First-principles data

Crystal  Case  Method  Remark  Vacuum level difference between the polar faces (positive minus negative) [eV]
free-standing (001) slab of polar orthorhombic (Pca21) HfO2 with 6 cation layers  polar axis along c, 1×2 cell, OH⁻ added to the positive face and H⁺ to the negative face, 2 of each per 52 Å² cell  PBEsol on r²SCAN+rVV10 geometries  not checked against measurements; sensitive to the arrangement of H  1.03
free-standing (101) slab of polar orthorhombic (Pca21) Hf0.5Zr0.5O2 with 8 cation layers  c-axis polarization, alternating hafnium and zirconium planes, uptake of 1 OH⁻ per 37 Å² on the positive face and as many H⁺ on the negative face  LDA on r²SCAN+rVV10 geometries  not checked against measurements; sensitive to the arrangement of H  0.07